Computed values

Compound	Symmetry	Theory	Mean atomic volume [A^3/atom]
Co1 Cu1	P$\bar{3}$m1, No. 164	DFT-PBEsol	10.8